DFT results

Within r2SCAN+rVV10, Ni3InP5 (Pmn21) is found to have an enthalpy of formation of -0.4 eV/atom.

Ca<sub>3</sub>NbO<sub>5</sub> (P-1) was studied in r2SCAN, where its enthalpy of formation equals -3.1 eV/atom.

CuSn<sub>3</sub>As<sub>5</sub> (P-1) (without spin polarization) was studied in r2SCAN+rVV10, where its enthalpy of formation equals 0.0 eV/atom.

Within r2SCAN+rVV10, NaMgHgSbTe (P3m1) is found to have an enthalpy of formation of -0.6 eV/atom.

Within r2SCAN, Mg<sub>6</sub>Ti<sub>8</sub>N<sub>7</sub> (P-31m) is found to have an enthalpy of formation of -1.2 eV/atom.

MnGaB (I4/mmm) was studied in r2SCAN, where its enthalpy of formation equals 0.0 eV/atom.

Within r2SCAN+rVV10, Ru2P2Se (Pmn21) is found to have an enthalpy of formation of -0.6 eV/atom.

Within r2SCAN, TiFe<sub>3</sub>Co<sub>4</sub> (P4/mmm) is found to have an enthalpy of formation of -0.2 eV/atom.